DFT results

Formula & Space group & Functional & Remark & Magnetic moment per atom [μ_B/atom] \\
\hline
SnMgTl$_{2}$Se$_{4}$ & I$\bar{4}$2m & r2SCAN+rVV10 & - & 0.00 \\
AuAgCs$_{2}$S$_{2}$ & C2/m & r2SCAN+rVV10 & - & 0.00 \\
TcV$_{2}$TiO$_{8}$ & C2/m & r2SCAN+U & - & 0.42 \\
Mn$_{3}$CoBa$_{5}$O$_{11}$ & R3m & DFT (r2SCAN) & the magnetic order is undecided & 0.00 \\
PtRhHf & P4/nmm & DFT (r2SCAN) & - & 0.00 \\
tetragonal double perovskite WCdSr$_{2}$O$_{6}$ & - & r2SCAN+rVV10 & - & 0.00 \\
FeMnLa$_{2}$O$_{6}$ & R$\bar{3}$ & r2SCAN+U & - & 0.70 \\
Ni$_{2}$Co$_{5}$V & Pmmm & DFT (r2SCAN) & - & 1.21 \\